First-principles data

CaV2O5 (space group Cmcm) / r2SCAN+rVV10 / calculated smallest direct gap: 1.38 eV
K2Ni2CoF9 (space group Cmmm) / r2SCAN+U fit to orders, Monte Carlo / T_N (fit to magnetic configurations): 304 K
Be3B2O6 (space group R3, no. 146) / r²SCAN / E_form: -2.75 eV per atom; vs measured: Be3B2O6 (phase not stated): formation enthalpy -3134 kJ/mol, or -2.953 eV/atom (298 K)
CdBiCsTe3 (space group Cmcm, no. 63) / HSE06 / cell volume per atom: 39.4 Å³/atom